Simulation summary

C (Fd-3m) (+2.25% shear strain between [001] and [110]) was studied in GW (G0W0@HSE06), where its calculated smallest direct gap equals 7.436 eV. In the lab, unstrained C (diamond, Fd-3m) shows a smallest direct gap of 7.0 eV (approximate, optical spectrum threshold).

Within DFT (PBEsol), orthorhombic gallium niobate (GaNbO4) (Cmcm) (lattice parameters set to LuNbO4 values) (remark: without LO-TO splitting) is found to have a top optical phonon of 873 cm⁻¹.

Within HSEsol, tetragonal V-Rh compound V8Rh (I4/mmm) ([001] axis strained uniaxially by +1.2%) is found to have a calculated band gap of 0.00 eV.

monoclinic PbIn2Br2I2 (C2/m) was studied in r2SCAN meta-GGA, where its transverse speed of sound in a polycrystal equals 1.034 km/s and its elastic Debye temperature equals 101.8 K.

Within r2SCAN meta-GGA, monoclinic ordered CdS0.25Te0.75 (Cm) is found to have a lowest optical phonon at the zone centre (negative if imaginary) of 29.58 cm⁻¹.

cubic Ba-Al-Zn compound BaAlZn2 (Fm-3m) was studied in HSE12s (remark: doubtful), where its density of states within about 0.2 eV of the Fermi level equals 0.298 states/eV per atom.

Within r2SCAN meta-GGA, ScInY2N4 (C2/m) is found to have a volume of 13.3 Å³ per atom.

Within DFT (PBEsol), Sr2Cu3Sn (R-3m) is found to have an energy of formation of -0.12 eV per atom.

Within r2SCAN-L, monoclinic indium platinum silicide (InPt2Si2) (C2/m) is found to have a density of states within about 0.2 eV of the Fermi level of 0.243 states/eV per atom.

monoclinic SnBr2I2 (C2/c) was studied in r2SCAN+D3(BJ), where its energy of formation equals -0.85 eV per atom.

monoclinic BaSiSe3 (C2/m) was studied in r2SCAN meta-GGA, where its volume equals 29.2 Å³ per atom.

trigonal IrSF (P3m1) (at 6 GPa) was studied in PBEsol+D3(BJ)-ATM+SOC, where its volume equals 13.5 Å³ per atom.